Computed values

NbRuSi (space group I4mm) / r2SCAN+D3(BJ)-ATM / E<sub>form</sub>: -0.58 eV atom⁻¹
CaRhP (space group I41md) / MACE-MPA-0 (machine-learned potential) / E<sub>form</sub>: -1.01 eV atom⁻¹
MgScPtAg (space group F-43m) / AM05 (remark: doubtful: it includes the strain energy of another functional's geometry) / E<sub>form</sub>: -0.68 eV atom⁻¹
CuAgGa<sub>2</sub>Se<sub>2</sub>Te<sub>2</sub> (space group P1) / PET-OMat-S (machine-learned potential) / E<sub>form</sub>: -0.36 eV atom⁻¹
NbIrCuAl (space group F-43m) / PET-OMat-S (machine-learned potential) / E<sub>form</sub>: -0.47 eV atom⁻¹
NbRuAl (space group P-6m2) / DFT (PBEsol) / E<sub>form</sub>: -0.27 eV atom⁻¹
Ga2Te3 (space group Cc) / DFT (r2SCAN) / E<sub>form</sub>: -0.40 eV atom⁻¹; vs experiment: Ga2Te3 (F-43m): formation enthalpy = -199 kJ/mol, or -0.4125 eV/atom (298 K, calorimetry)
Mg2ZrN2 (space group P-3m1) / hybrid DFT (HSE06) / E<sub>form</sub>: -1.09 eV atom⁻¹
Y<sub>2</sub>ZnTiO<sub>6</sub> (space group R-3) / DFT (r2SCAN) / E<sub>form</sub>: -3.23 eV atom⁻¹
Zr<sub>4</sub>ZnC<sub>2</sub>Sb (space group P-6m2) / DFT (PBEsol) / E<sub>form</sub>: -0.72 eV atom⁻¹
BSe (space group P63/mmc) / RPA@r2SCAN / E<sub>form</sub>: 1.00 eV atom⁻¹
Ag<sub>8</sub>BC<sub>3</sub> (space group Pm-3m) / r2SCAN+rVV10 (remark: doubtful: it includes the strain energy of another functional's geometry) / E<sub>form</sub>: 1.32 eV atom⁻¹
ZnSiBi<sub>2</sub> (space group I-42d) / vdW-DF-cx (remark: doubtful: it includes the strain energy of another functional's geometry) / E<sub>form</sub>: 0.26 eV atom⁻¹
CdZnAl2In2O8 (space group Cm) / hybrid DFT (HSE06) / E<sub>form</sub>: -1.94 eV atom⁻¹
Mg<sub>3</sub>MnSe<sub>2</sub>Te<sub>2</sub> (space group R3m) / PET-OMat-S+D3(BJ) (machine-learned potential) (remark: not the ground state) / E<sub>form</sub>: -0.81 eV atom⁻¹
Pt3Ge (space group I4/mcm) / DFT (r2SCAN) / E<sub>form</sub>: -0.31 eV atom⁻¹
CuAlTe2 (space group P-4m2) / hybrid DFT (HSE06) (remark: doubtful: it includes the strain energy of another functional's geometry) / E<sub>form</sub>: -0.50 eV atom⁻¹
Mg<sub>2</sub>Cd<sub>4</sub>S<sub>3</sub>Se<sub>3</sub> (space group P3m1) / PBEsol+D3(BJ) (remark: doubtful: it includes the strain energy of another functional's geometry) / E<sub>form</sub>: -0.81 eV atom⁻¹
BaZrP<sub>2</sub>O<sub>8</sub> (space group P-3m1) / SevenNet-0+D3(BJ) (machine-learned potential) / E<sub>form</sub>: -2.90 eV atom⁻¹
CdSc3Ag2 (space group P4/mmm) / hybrid DFT (HSE06) / E<sub>form</sub>: -0.31 eV atom⁻¹
K<sub>2</sub>PdPt<sub>2</sub>Te<sub>4</sub> (space group Fmmm) / DFT (LDA) (remark: doubtful: it relaxed to a cell whose proportions differ from the given one's by over 8%) / E<sub>form</sub>: -0.56 eV atom⁻¹
Nb<sub>4</sub>Se<sub>7</sub>S (space group P3m1) / r2SCAN+rVV10 / E<sub>form</sub>: -1.00 eV atom⁻¹
TaSn3S5Te2Se (space group Pm) / DFT (LDA) (remark: doubtful: it includes the strain energy of another functional's geometry) / E<sub>form</sub>: -0.48 eV atom⁻¹
La<sub>4</sub>PdAg<sub>3</sub> (space group P4/mmm) / DFT (PBEsol) / E<sub>form</sub>: -0.34 eV atom⁻¹